Calculations on a surface Al atom (bonded to F and 3 N; 1.7 Å below the adsorbate-free surface's top heavy atom) beside intact adsorbed GaMe3 on F/AlN(0001) at θ = 0.75 F per surface Al (at a coverage of 1.00/nm²) with r²SCAN ΔSCF on r²SCAN+rVV10 geometries (remark: its lab check passed, but had no case like this; the slab has an unscreened polarization field; at best metastable, as a reacted form is lower; a bond of the surface opens) yield a final-state (screening) part of the Al 2p3/2 shift (relative to the substrate's own line) of 0.40 eV.